hexagonal Hf2NS (P6_3/mmc) | r²SCAN | enthalpy of formation: -1.68 eV/atom
tetragonal Y8Ge5Sb (I-4) | r²SCAN | enthalpy of formation: -1.03 eV/atom
orthorhombic LiSiON (Pca2_1) | r²SCAN | enthalpy of formation: -2.04 eV/atom
triclinic Na3BiO(OH)4·2H2O (P-1) | r²SCAN+rVV10 | enthalpy of formation: -1.33 eV/atom
orthorhombic CrCaO3 (Pnma) | r²SCAN+U | enthalpy of formation: -2.64 eV/atom
alpha-V2Mg2O7 (P2_1/c) | r²SCAN+U | enthalpy of formation: -2.69 eV/atom [measured: V2Mg2O7 (triclinic, P-1): formation enthalpy -2835.9 kJ/mol (298 K)]
tetragonal SnMgP2 (I-42d) | r²SCAN | enthalpy of formation: -0.41 eV/atom
orthorhombic AlCoFe2 (Immm) | r²SCAN | enthalpy of formation: -0.24 eV/atom
orthorhombic GaBa3Ge3 (Imm2) | r²SCAN | enthalpy of formation: -0.68 eV/atom
BaLaFeO4 (I4mm) | HSE | enthalpy of formation: -2.69 eV/atom
hexagonal AlSb (P6_3/mmc) | r²SCAN+rVV10 | enthalpy of formation: 0.01 eV/atom [measured: AlSb (F-43m): formation enthalpy -50.2 kJ/mol]
monoclinic IrFeCa2O6 (P2_1/c) | r²SCAN | enthalpy of formation: -2.09 eV/atom
Ba3Si4P6 (P21/m) | r²SCAN+rVV10 | enthalpy of formation: -0.83 eV/atom
tetragonal MnTa2 (I4/mmm) | OFR2 | enthalpy of formation: -0.18 eV/atom
cubic Pd4YLa (F-43m) | r²SCAN | enthalpy of formation: -0.80 eV/atom
tetragonal AlGe2Sb (I-42d) | r²SCAN+rVV10 | enthalpy of formation: 0.03 eV/atom
Ag5Cr2F12 (C2/m) | r²SCAN | enthalpy of formation: -1.99 eV/atom
monoclinic Ti8Pb8O23 (Pm) | r²SCAN | enthalpy of formation: -2.47 eV/atom
MgZn2P2 (P42/nmc) | r²SCAN+rVV10 | enthalpy of formation: -0.44 eV/atom
tetragonal Ir4Fe5 (I4/mmm) | r²SCAN | enthalpy of formation: -0.06 eV/atom
ruarsite (RuAsS) | r²SCAN | enthalpy of formation: -0.60 eV/atom
CrO2 (Pnma) | r²SCAN+U | enthalpy of formation: -2.00 eV/atom [measured: CrO2 (P42/mnm): formation enthalpy -598 kJ/mol (298 K)]
tetragonal AlFeCa2PO3 (P4/nmm) | r²SCAN | enthalpy of formation: -2.52 eV/atom
orthorhombic Sn2Ir2Sr3 (Pbcm) | r²SCAN+rVV10 | enthalpy of formation: -0.60 eV/atom
CsNaO2 (P63/mmc) | r²SCANh | enthalpy of formation: -1.11 eV/atom
cubic Ir7Y4Ge6 (Im-3m) | r²SCAN | enthalpy of formation: -0.94 eV/atom
orthorhombic NiFeO5P (Pnma) | r²SCAN+U | enthalpy of formation: -2.00 eV/atom
monoclinic ordered CdSnAs1.5P0.5 (C2) | r²SCANh | enthalpy of formation: -0.21 eV/atom
hexagonal SnHf2 (P6_3/mmc) | r²SCAN+rVV10 | enthalpy of formation: -0.36 eV/atom
Cd3CoFe8O16 (P-4m2) | r²SCAN+U | enthalpy of formation: -1.58 eV/atom
Sr2PdIn3 (Cm) | r²SCAN | enthalpy of formation: -0.65 eV/atom
gamma-Nb4N3 (I4/mmm) | r²SCAN | enthalpy of formation: -1.14 eV/atom